Formula & Symmetry & Case & Method & Remark & Result \\
\hline
PdAuAl2 & P-3m1 & - & r2SCAN meta-GGA & doubtful: two programs disagree under PBEsol & elastic constant C33 199.3 GPa \\
UNBr (uranium nitride bromide) & P4/nmm & - & rVV10 & - & net magnetic moment 0.67 μB per atom \\
MnFe4Ni15 & P4/mmm & - & MEAM (force field) & - & bulk modulus 183 GPa \\
Cr2Ga2SeS5 & Cm & spins ferromagnetic & r2SCAN+rVV10 & - & formation energy -0.95 eV per atom \\